{"compound": "AlNdBaO4", "space_group": "I4mm, #107", "system": "(105) facet", "method": "r²SCAN", "remark": "may be polar", "surface energy γ [J/m²]": 1.57}
{"compound": "Al5Sb3Te3", "space_group": "Pmm2, #25", "system": "(132) facet", "method": "r2SCAN+rVV10", "surface energy γ [J/m²]": 0.65}
{"compound": "GaZn7Ca2", "space_group": "P-4m2, #115", "system": "(100) facet", "method": "r²SCAN", "surface energy γ [J/m²]": 1.02}
{"compound": "In2IrSr", "space_group": "Cmcm, #63", "system": "(170) facet", "method": "r²SCAN", "surface energy γ [J/m²]": 0.85}
{"compound": "SrBa2Sb2", "space_group": "P2_1/c, #14", "system": "(201) facet", "method": "r2SCAN+rVV10", "surface energy γ [J/m²]": 0.60}
{"compound": "Ga2GeO5", "space_group": "P-1", "system": "(010) surface", "method": "r²SCAN", "surface energy γ [J/m²]": 0.92}
{"compound": "Ru (ruthenium metal)", "system": "(10-11) facet", "method": "r²SCAN", "surface energy γ [J/m²]": 3.16}
{"compound": "GaMn3Cr2", "space_group": "P-3m1, #164", "system": "(11-20) facet", "method": "r²SCAN", "surface energy γ [J/m²]": 1.49}
{"compound": "baddeleyite-type niobium oxynitride", "space_group": "P2_1/c, #14", "system": "(100) facet", "method": "r2SCAN+rVV10", "surface energy γ [J/m²]": 1.59}
{"compound": "SbSeI", "space_group": "Pnma", "system": "(101) surface", "method": "r2SCAN+rVV10", "surface energy γ [J/m²]": 0.20}
{"compound": "Sr5V3O12Cl", "space_group": "P63/m", "system": "(11-22) surface", "method": "r²SCAN", "surface energy γ [J/m²]": 0.75}
{"compound": "Y2Te2Se", "space_group": "P-3m1, #164", "system": "(0001) facet", "method": "r2SCAN+rVV10", "surface energy γ [J/m²]": 0.12}
{"compound": "GaZnCuTe3", "space_group": "Cm, #8", "system": "(51-2) facet", "method": "r²SCAN", "surface energy γ [J/m²]": 0.37}
{"compound": "Pb3Y5", "space_group": "P6_3/mcm, #193", "system": "(11-22) facet", "method": "r²SCAN", "surface energy γ [J/m²]": 1.06}
{"compound": "ZnNi3Sc3", "space_group": "Cmcm, #63", "system": "(113) facet, nonmagnetic calculation", "method": "r²SCAN", "surface energy γ [J/m²]": 1.63}
{"compound": "Ti3ZnO", "space_group": "P4/mbm", "system": "(110) surface", "method": "PBEsol", "surface energy γ [J/m²]": 1.83}
{"compound": "L21 InCu2Er", "system": "(100) facet", "method": "r²SCAN", "surface energy γ [J/m²]": 1.42}
{"compound": "Al2Cu3Pd4", "space_group": "I4/mmm, #139", "system": "(109) facet", "method": "PBEsol", "surface energy γ [J/m²]": 1.69}
{"compound": "Zr3Si2", "space_group": "P4/mbm, #127", "system": "(211) facet", "method": "r²SCAN", "surface energy γ [J/m²]": 1.98}
{"compound": "Ag3GeTe4", "space_group": "I-42m, #121", "system": "(103) facet", "method": "r2SCAN+rVV10", "surface energy γ [J/m²]": 0.45}
{"compound": "CdI2-type tin(IV) selenide", "system": "(0001) facet", "method": "r2SCAN+rVV10", "surface energy γ [J/m²]": 0.14}
{"compound": "Al4Fe3Mn", "space_group": "I4/mmm, #139", "system": "(101) facet", "method": "r²SCAN", "surface energy γ [J/m²]": 1.71}
{"compound": "ZrLa2O5", "space_group": "Pnma, #62", "system": "(210) facet", "method": "r²SCAN", "surface energy γ [J/m²]": 0.81}
{"compound": "Pb2ZrTiO6 (PZT 50/50)", "space_group": "Fm-3m, #225", "system": "(331) facet", "method": "r²SCAN", "surface energy γ [J/m²]": 1.05}
{"compound": "In3Ag3Mg", "space_group": "R-3, #148", "system": "(11-20) facet", "method": "r²SCAN", "surface energy γ [J/m²]": 0.66}
{"compound": "Mo3Nb", "space_group": "Fm-3m, #225", "system": "(311) facet", "method": "r2SCAN+rVV10", "surface energy γ [J/m²]": 3.65}
{"compound": "RbScS2O8", "space_group": "P-3m1, #164", "system": "(0001) facet", "method": "r2SCAN+rVV10", "surface energy γ [J/m²]": 0.34}
{"compound": "Ni4ZnO5", "space_group": "C2/m, #12", "system": "(31-2) facet", "method": "r²SCAN", "surface energy γ [J/m²]": 1.06}
{"compound": "In3BiTe2", "space_group": "P-3m1, #164", "system": "(10-12) facet", "method": "r2SCAN+rVV10", "remark": "perhaps lowered by a distortion", "surface energy γ [J/m²]": 0.58}
{"compound": "Nb5NaRb4O15", "space_group": "Pm, #6", "system": "(103) facet", "method": "r²SCAN", "remark": "perhaps lowered by a distortion", "surface energy γ [J/m²]": 1.21}
{"compound": "Al9Ni3Er", "space_group": "R32, #155", "system": "(10-14) facet, nonmagnetic calculation", "method": "r²SCAN", "surface energy γ [J/m²]": 1.78}
{"compound": "TbNiIn2", "space_group": "Cmcm", "system": "(010) surface, no spin", "method": "r2SCAN+rVV10", "surface energy γ [J/m²]": 1.32}